Computed values

Calculations on Se on C's site in C (Fd-3m) with HSE06 yield a zero-phonon line (ZPL) for hole capture at q = +1 of 2.90 eV, an E_rel (h⁺ capture at q = +1) of 0.68 eV, an average phonon energy ⟨ħω⟩ for hole trapping at a defect of charge +1 of 91 meV, a lower bound on the electron–phonon coupling strength (Huang–Rhys S) for hole capture at defect charge +1 of 7.5, a classical barrier height Eb for nonradiative h⁺ capture at q = +1 of 1.80 eV and a PL peak position for radiative hole capture by the +1 charge state of 2.22 eV.
Calculations on the (011) surface of C8H12Cu2O8P2 (P21/c) (ending in half a plane of H over 3 H) with r2SCAN+rVV10 yield a local moment on the copper atoms nearest the surface of 0.60 μ_B.
Calculations on the N-P pair (N_C–P_C) in 4H-carborundum (P63mc, no. 186) with HSE06 (remark: shallow levels aren't counted) yield a maximum stable charge of 2 e and a most negative stable charge state of 0 e.
With r2SCAN+rVV10, we obtain for a Ba2ErCl7(010) slab (P21/c, no. 14) (outermost layer Cl, subsurface Ba) (remark: 4f levels left out) a calculated energy gap at the surface of 5.07 eV.